CHA zeolite SiO2 with 1 bridging S atoms was studied in PBE perturbation theory for the electronic part and Born charges, with r2SCAN-D4 force constants, where its static permittivity equals 2.94.
Within PBE perturbation theory with r2SCAN-D4 force constants, ZIF (M = Cd, 2-position = Cl, 4,5-positions = N) is found to have a static permittivity of 2.11.
Within PBE perturbation theory with r2SCAN-D4 force constants, ZIF (M = Be, 2-position = F, 4,5-positions = N) is found to have a static permittivity of 1.91.
ZIF (M = Be, 2-position = Cl, 4,5-positions = N) was studied in PBE-D3, where its static permittivity equals 2.08, its mass per unit volume equals 1.14 g cm⁻³ and its maximum inscribed sphere diameter equals 8.92 Å.